{"formula": "clean monoclinic HfO₂(001) surface", "case": "O atom (in HO2; bonded to O, and to Hf of the surface) of reacted H2O2 (split into HO2 (on Hf) and H (on O)), surface concentration Γ = 0.95 nm⁻²", "xc": "HSE06 ΔSCF on r2SCAN+rVV10 geometries", "remark": "not checked against measurements; the surface is metastable, as it has a lower form; other products may be lower; less sure, as electrons probably drifted into a level that the hole pulls down", "core-level O 1s binding-energy shift (relative to O bonded to H and O in gaseous H2O2) [eV]": -2.80}
{"formula": "O vacancy with added N near the interface of orthorhombic HfO₂(100) on amorphous SiO₂", "case": "orthorhombic HfO₂ side, distance to interface 1 = 0.3 Å", "xc": "hybrid DFT (HSE06)", "remark": "one site in one model; this method missed its lab check", "isotropic N-14 hyperfine coupling of the atom with the most spin (charge state +2) [MHz]": 30.7}
{"formula": "solution-phase equilibrium [Cd(HSO₄)(H₂O)₅]⁺ ⇄ [Cd(SO₄)(H₂O)₅] + H⁺ (solvent: water)", "case": "ligand, in any protonation state: sulfate", "xc": "ωB97M-V/C-PCM//B3LYP-D4 with no outer waters and a literature proton hydration energy", "remark": "the same calculation in ωB97M-V/SMD missed its lab check", "pKa at 25 °C": -3.8}
{"formula": "OH-bearing amorphous InGaZnO₄ in reconstructed form, with OH exchanged for F at 3.4 per nm²", "case": "recoil ejection of InF from the surface, 8.959 eV recoil of InF as a whole along the outward surface normal, with 4 In-O and 1 In-F bonds to the surface and In 1.99 Å below the highest atom, 1.16 nm² cell, 0 K, single trajectory", "xc": "r2SCAN molecular dynamics", "remark": "may be off, as the trajectory didn't conserve energy well; a learned potential made the glass", "angle of its flight from the normal (as the InF2(OH) comes clear) [degrees]": 43, "kinetic energy of its lateral motion (as the InF2(OH) comes clear) [eV]": 0.26, "kinetic energy of its rotation and vibration (as the InF2(OH) comes clear) [eV]": 0.66, "kinetic energy of the slab (as the InF2(OH) comes clear) [eV]": 1.28, "largest displacement in the slab (as the InF2(OH) comes clear) [Å]": 1.13}
{"formula": "adsorbate-free W(110)", "case": "O atom (in CO; bonded to C, and to W of the surface; one of 2 alike) of the adsorbed product of the step Co(C5H5)(CO)* → Co(C5H5)* + CO* (earlier: CoCp(CO)2 dissociates at its bond to CO), surface concentration Γ = 0.88 nm⁻²", "xc": "r2SCAN+rVV10", "remark": "the product may have lower forms", "bond length O-C [Å]": 1.26, "bond length O-W (to the surface) [Å]": 2.22, "height above the adsorbate-free surface's top heavy atom [Å]": 2.2}
{"formula": "Si(110) surface with each topmost Si atom bonded to one H atom", "case": "etch step (*Si)(*SiH)SiBr2 + HBr(g) → (*SiH)SiBr3 + *SiH (HBr breaking the Si-Si back bond; once the site has reacted with 1 HBr), A_cell = 1.25 nm²", "xc": "r2SCAN+rVV10", "remark": "so low a frequency is only rough", "lower bound on the transition state's imaginary frequency [cm-1]": 102}
{"formula": "4H-SiC(0001), with one H on each top Si atom, after replacing 12.2 H per nm² by Br", "case": "reaction H(surface) + 1/2 Br2(g) → Br(surface) + 1/2 H2(g), 0.98 nm² cell", "xc": "r2SCAN+rVV10", "remark": "this method missed its lab check on metals; a rebuilt layer, which a real surface needn't reach; on the hexagonally stacked one of this polytype's two terraces", "mean reaction energy (from zero up to this coverage) [eV]": -0.41}
{"formula": "reaction Ru(cymene)(chd)* + O* → Ru(chd)* + cyclo[C(CH(CH3)2)CHCHC(CH3)(O)CHCH]* on Ru(10-15) precovered with 5.9 O per nm²", "case": "1.69 nm² cell, chd: 1,3-cyclohexadiene, cymene: p-cymene", "xc": "harmonic transition-state theory on RPBE//rev-vdW-DF2", "remark": "the layer rearranges into a higher form than its reference, and a lower one may exist; an adsorbate's ring lies on the surface, and has nearly left its metal; an adsorbed state may be short-lived; it may split as it lands; the search may have missed a lower arrangement of the layer; an earlier saddle may be higher; may be too fast, as any rise to the separated fragments isn't counted", "log10 of the forward rate constant in s⁻¹ (200 °C, per site at unit coverages)": -7.9, "log10 of the forward rate constant in s⁻¹ (300 °C, per site at unit coverages)": -4.3, "log10 of the forward rate constant in s⁻¹ (400 °C, per site at unit coverages)": -1.7}
{"formula": "α-cristobalite SiO₂(101) with single silanols (one OH per surface Si) at 4.9 per nm²", "case": "reaction O-Cr(acac)2* + H2O → O-Cr(OH)(acac)* + Hacac (co-reactant's ligand exchange; following O-H* + Cr(acac)3 → O-Cr(acac)2* + Hacac; the grafted Cr is bonded to one O and one OH of the surface), in-plane supercell area 1.63 nm²", "xc": "HSE06-D3(BJ)//r2SCAN+rVV10", "remark": "r2SCAN+rVV10 missed its lab check on barriers; a lower path may exist; the path ends above the lowest product, and the step's own rise may be far lower; the saddle may be that of another motion", "overall barrier (largest rise from any state to a later one, desorption included) [eV]": 2.81}
{"formula": "P at the Al site in the (111)-oriented Al₃Sc/TiN coincidence-lattice interface with Ti-terminated TiN", "case": "0.87 nm² of interface per solute atom, surface cell ratio 1:4, relative rotation 0°, residual TiN strain -3.4% / -3.4%", "xc": "DFT (r2SCAN)", "remark": "this method missed its lab check; an idealized interface, with no sites tried inside the TiN; the conductor would break within itself first", "Rice-Wang change in the work of separation per solute atom (negative if embrittling) (solute on the TiN fracture surface) [eV]": -0.60, "change in the work of separation per area (solute on the TiN fracture surface) [J/m²]": -0.11}
{"formula": "magnesium fluoride (MgF₂)", "sg": "P4₂/mnm, tetragonal", "case": "rutile-type structure, uniaxial tension along [110], other stresses relaxed", "xc": "DFT (r2SCAN)", "remark": "past the first instability in r2SCAN", "transverse strain (perpendicular to the load and to [001], at 10% tensile strain) [%]": 0.0, "transverse strain (perpendicular to the load and to [001], at 12.5% tensile strain) [%]": 0.1, "transverse strain (perpendicular to the load and to [001], at 15% tensile strain) [%]": 0.2, "transverse strain (perpendicular to the load and to [001], at 17.5% tensile strain) [%]": 0.3}
{"formula": "(100) face of ZnCl₂ in the δ phase", "case": "reaction Zn* + 2 Cl* + 2 H2O(g) → Zn vacancy + Zn(OH)2(g) + 2 HCl(g) at a top Zn atom (originally bonded to 4 Cl), 1.82 nm² slab cell", "xc": "r2SCAN+rVV10", "remark": "this method missed its lab check on which materials etch", "overall reaction energy per atom removed [eV]": 4.52}
{"formula": "interstitial O in amorphous Ga-Zn oxide (Ga:Zn = 1:2)", "case": "at a site where it rests at charge 0 as a peroxide ion, with O bonded to Zn at 1.97 Å, Ga at 2.21 Å, Zn at 2.24 Å, and O bonded to Zn at 1.93 Å, Zn at 2.00 Å", "xc": "HSE06 (relaxed in HSE06)", "remark": "a learned potential made the glass; not checked against measurements, and a related check on crystals missed; one site in one model; includes a lasting rearrangement of the glass; a lower form of another sort isn't counted", "effective correlation energy U [eV]": -1.44}
{"formula": "adsorbate-free Co(0001)", "case": "N atom (bonded to H and 2 C, and to Co of the surface) of intact adsorbed HNMe2, surface concentration Γ = 1.19 nm⁻²", "xc": "RPBE ΔSCF on r2SCAN+rVV10 geometries", "remark": "its lab check passed, but had no case like this", "core-level N 1s binding energy (from the Fermi level, calibrated to one measured line) [eV]": 399.87}
{"formula": "adsorbate-free Al(111)", "case": "surface Al atom (bonded to 9 Al, and to O of the adsorbate; 0.3 Å above the adsorbate-free surface's top heavy atom) beside intact adsorbed iPrOH, surface concentration Γ = 0.91 nm⁻²", "xc": "r2SCAN ΔSCF on r2SCAN+rVV10 geometries", "remark": "its lab check passed, but had no case like this", "core-level Al 2p3/2 binding energy (from the Fermi level, calibrated to one measured line) [eV]": 73.22, "core-level Al 2p3/2 binding-energy shift (relative to the substrate's own line) [eV]": 0.56, "initial-state part of the Al 2p3/2 shift (relative to the substrate's own line) [eV]": 0.54, "final-state (screening) part of the Al 2p3/2 shift (relative to the substrate's own line) [eV]": 0.02}
{"formula": "zirconium carbide (ZrC)", "sg": "Fm-3m, cubic", "case": "scandium at the zirconium position", "xc": "RPBE on r2SCAN geometries", "remark": "not checked against measurements", "solution energy (against bulk Sc and bulk Zr) [eV]": 0.99}
{"formula": "HfZrO4", "sg": "Pc", "case": "Sr on Hf's site, net spin 2 μB at charge +2 and 1 μB at charge +1", "xc": "DD-r2SCAN", "remark": "the same atoms are lower as another defect; from an extrapolated curve; such values missed their lab check", "relaxation energy (charge +2, from the geometry of charge +1) [eV]": 1.23, "Huang Rhys factor (charge +2, from the geometry of charge +1)": 38}
{"formula": "magnesium oxide (MgO)", "case": "pair made of sodium at the magnesium position and an oxygen vacancy defect, charge 0, spin 1/2, about C4v symmetry, nucleus: Na with 5 O at 2.21 to 2.22 Å, part of the defect, 4.27 Å from the atom with the most spin", "xc": "DD-PBE0 on HSE06 geometries", "quadrupole coupling eQVzz/h of ²³Na [MHz]": 4.23, "net spin on the atom (in its Voronoi cell) [electrons]": 0.109}
{"formula": "bare wurtzite ZnO(10-10) surface", "case": "surface Zn atom (bonded to 3 O, and to Cl of the adsorbate; level with the adsorbate-free surface's top heavy atom) beside reacted SiMe3Cl (split into C3H9Si (on O) and Cl (on Zn)), surface concentration Γ = 0.75 nm⁻²", "xc": "r2SCAN+rVV10", "remark": "other products may be lower", "shortest bond length Zn-O [Å]": 1.89, "longest bond length Zn-O [Å]": 1.99, "bond length Zn-Cl (to the adsorbate) [Å]": 2.40}
{"formula": "alpha-alumina", "case": "pair made of magnesium at the aluminum position and nitrogen at the oxygen position, charge +1, spin 1/2, about C1 symmetry, nucleus: Al with 6 O at 1.83 to 1.98 Å, 2.84 Å from the atom with the most spin", "xc": "PBEsol on HSE06 geometries", "remark": "the isotropic part lacks core polarization", "isotropic ²⁷Al hyperfine coupling a [MHz]": 20.5, "axial ²⁷Al hyperfine coupling b (A∥ = a + 2b) [MHz]": 2.48}
{"formula": "amorphous gallium zinc oxide with an atomic Ga:Zn ratio of 5:1", "case": "O atom (bonded to 3 Ga; 2.24 Å from the defect) at interstitial H (charge -1; as H on metal; nearest metals Ga at 1.7 Å, Ga at 1.9 Å, Ga at 2.7 Å, Ga at 3.3 Å and Ga at 3.4 Å)", "xc": "DFT (r2SCAN)", "remark": "not checked against measurements; a learned potential made the glass; usually not the lowest form at this charge; without the cell's charged background, about 0.2 eV higher per unit of positive charge; with the core hole its sign may differ", "initial-state O 1s binding-energy shift (relative to its element's mean in the defect-free film) [eV]": 0.12, "initial-state O 1s binding-energy shift (relative to the same atom without the defect) [eV]": -0.42}
{"formula": "an antiparallel bilayer of CdI2-type ZnBr2 on PtSe2 midway between AbC AcB and AbC BaC stacking", "case": "sites lettered from the bottom, anions in capitals, strained to a common lattice", "xc": "rev-vdW-DF2", "remark": "not checked against measurements; sensitive to the choice of valence shells", "energy relative to AbC AcB stacking [meV per unit cell]": 11.70, "interlayer spacing between the facing atomic planes [Å]": 3.275}
{"formula": "aluminum nitride (AlN)", "case": "pair made of calcium at the aluminum position and scandium at the aluminum position, charge +1, spin 1, about Cs symmetry, nucleus: N with 4 Al at 1.86 to 1.91 Å, 2.79 Å from the atom with the most spin, mean of 2 alike", "xc": "hybrid DFT (HSE06)", "isotropic ¹⁴N hyperfine coupling a [MHz]": 2.17, "axial ¹⁴N hyperfine coupling b (A∥ = a + 2b) [MHz]": 1.77, "quadrupole coupling eQVzz/h of ¹⁴N [MHz]": -0.11, "field-gradient asymmetry η": 0.78, "net spin on the atom (in its Voronoi cell) [electrons]": 0.061, "net s spin on the atom (in its PAW sphere) [electrons]": 0.002}
{"formula": "monoclinic zirconia", "case": "pair made of silicon at the zirconium position and an oxygen vacancy defect, charge -1, spin 1/2, on the O site with 3 Zr at a mean 2.09 Å, about C1 symmetry, nucleus: O with 1 Si at 1.72 Å and 2 Zr at 2.11 to 2.15 Å, 1.72 Å from the atom with the most spin", "xc": "hybrid DFT (HSE06)", "principal ¹⁷O hyperfine value (smallest in size) [MHz]": -4.56, "principal ¹⁷O hyperfine value (middle in size) [MHz]": -6.29, "principal ¹⁷O hyperfine value (largest in size) [MHz]": -11.5, "core-polarization part of the isotropic ¹⁷O hyperfine coupling [MHz]": 0.50}
{"formula": "amorphous 2:1:3 indium-gallium-zinc oxide", "case": "In atom (with a share of the trapped electrons; neighbours O at 2.17, 2.21 and 2.23 Å; nearest metal Zn at 2.85 Å; 1.56 Å from the defect) at an O vacancy holding one H (charge -1; as H on metal; the missing O was bonded to 1 In and 3 Zn; nearest metals In at 1.6 Å, Zn at 2.0 Å, Zn at 2.0 Å, Zn at 2.2 Å and Zn at 3.1 Å)", "xc": "HSE06 ΔSCF on r2SCAN geometries", "remark": "not checked against measurements; a learned potential made the glass; it may ionize in a larger cell; metals trap two of the electrons, and in HSE06 such forms are almost never as stable as charge +1; without the cell's charged background, about 0.2 eV higher per unit of positive charge", "core-level In 3d binding-energy shift (relative to its element's mean in the defect-free film) [eV]": -0.20}
{"formula": "bare Ti(0001)", "case": "ordered monolayer of the thiol C18H38S (R-SH → RS* + ½ H2, R = octadecyl), 4.49 molecules per nm², 1 per cell", "xc": "rev-vdW-DF2", "remark": "this kind of calculation missed its lab check; r2SCAN+rVV10's magnetism here may be an artefact; such tilts were far too large; without spin, though the layer may be magnetic", "tilt of the tails from the surface normal [degrees]": 40}
{"formula": "shorted capacitor of polar (Pca21) Hf0.5Zr0.5O2 (001) on Ti-ended TiN(111) and under Ir(111)", "case": "8 cation planes thick, ordered alloy, rock-salt TiN and fcc Ir strained to fit the film, abrupt single-domain model, polarization counted from cubic fluorite, at the top electrode", "xc": "PBEsol on r2SCAN+rVV10 geometries", "remark": "the same calculation in r2SCAN+rVV10 missed its lab check; the top electrode is strained by up to 6.9%; includes any change in the interface's bonding", "change in the electron barrier on polarization switching (pointing away from the electrode minus toward it) [eV]": -0.81}
{"formula": "SiH₃Cl* → SiH₃* + Cl* on Ni/Si-terminated NiSi(111) with 0.6 iPr-dad per nm²", "case": "1.54 nm² cell, iPr-dad: 1,4-diisopropyl-1,4-diazabutadiene", "xc": "harmonic transition-state theory on r2SCAN+rVV10//rev-vdW-DF2", "remark": "the same calculation in rev-vdW-DF2 missed its lab check on clean surfaces' barriers; an adsorbed state may be short-lived; the saddle is mainly another motion than the bond's breaking; further bonds break past the saddle", "log10 of the forward rate constant in s⁻¹ (200 °C)": 10.4, "log10 of the forward rate constant in s⁻¹ (300 °C)": 10.6, "log10 of the forward rate constant in s⁻¹ (400 °C)": 10.7}
{"formula": "amorphous indium zinc oxide with an atomic In:Zn ratio of 1:2", "case": "In atom (bonded to 5 O; 3.53 Å from the defect) at an O vacancy holding one H (charge +1; as H on metal; the missing O was bonded to 1 In and 3 Zn; nearest metals Zn at 1.9 Å, Zn at 2.0 Å, In at 2.3 Å, Zn at 2.6 Å and Zn at 3.4 Å)", "xc": "LAK on r2SCAN geometries", "remark": "such values missed their lab check, which had only other elements; a learned potential made the glass", "quadrupole coupling C_Q of ¹¹⁵In [MHz]": -103}
{"formula": "the aqueous cleavage of the Si-O bond of Si(OH)2F-OSiH3 (a cluster model of SiO2) by water", "case": "6 further explicit waters, in pure water, associative path", "xc": "r2SCAN-D4/SMD//B3LYP-D4", "remark": "this method missed its lab check", "Gibbs energy of the reactant complex relative to the separated reactants (25 °C) [kJ/mol]": 1.4, "Gibbs energy of the first transition state relative to the separated reactants (Si-O forms, 25 °C) [kJ/mol]": 33.6, "Gibbs energy of the first intermediate relative to the separated reactants (adduct, 25 °C) [kJ/mol]": 24.1, "Gibbs energy of the second intermediate relative to the separated reactants (adduct, 25 °C) [kJ/mol]": 32.3, "Gibbs energy of the third intermediate relative to the separated reactants (adduct, 25 °C) [kJ/mol]": 41.6, "Gibbs energy of the product complex relative to the separated reactants (25 °C) [kJ/mol]": 11.2}
{"formula": "rutile germanium dioxide", "case": "pair made of gallium at the germanium position and gallium at the germanium position, charge 0, spin 1, about Cs symmetry, nucleus: O with 1 Ge at 1.93 Å and 2 Ga at 2.04 to 2.06 Å, with the most spin", "xc": "hybrid DFT (HSE06)", "net p spin on the atom (in its PAW sphere) [electrons]": 0.694}
{"formula": "gaseous YBr", "case": "name: yttrium monobromide", "xc": "binary-encounter-Bethe (BEB) theory on G0W0 levels//ωB97X-D3(BJ)", "remark": "not checked against measurements", "peak total electron-impact ionization cross section [Å²]": 11.1, "electron energy at the peak of the ionization cross section [eV]": 48}